Calculated properties

Compound	Space group	Theory	Formation energy [eV per atom]
hexagonal Li$_{2}$ReI$_{6}$	P$\bar{6}$2m	r²SCAN+rVV10	-0.57